amorphous InGaZnO4 (cooled at 270 K/ps), O atom (neighbours Ga at 1.86 Å (which has 4 O), In at 2.16 Å (5 O), Zn at 2.18 Å (4 O), In at 2.18 Å (4 O); 2.62 Å from the defect) at an O vacancy holding one H (charge +1; as H on metal; the missing O was bonded to 2 In and 1 Zn; nearest metals Zn at 1.9 Å, In at 2.1 Å, In at 2.3 Å, Ga at 3.2 Å and Ga at 3.3 Å) by LAK on r2SCAN geometries (remark: such values missed their lab check; a learned potential made the glass) => C_Q(¹⁷O) 2.81 MHz, asymmetry parameter η of the electric field gradient tensor 0.53